Task: estimate the TASK result for an O vacancy with added H near the interface of orthorhombic Hf0.5Zr0.5O2(100) on amorphous SiO2 (d = 0.3 Å from interface 1, in the o-Hf0.5Zr0.5O2 region) (remark: one site in one model; includes a wider rearrangement of the stack; the same calculation in HSE06 missed its lab check).
Answer: defect charge transition energy (+1/-1) above the valence band edge of orthorhombic Hf0.5Zr0.5O2 3.86 eV